DFT results

TaW (Cmmm), uniaxially strained by -4.5% along [010] by MACE-MPA-0 (machine-learned potential) => mean atomic volume 16.8 Å^3/atom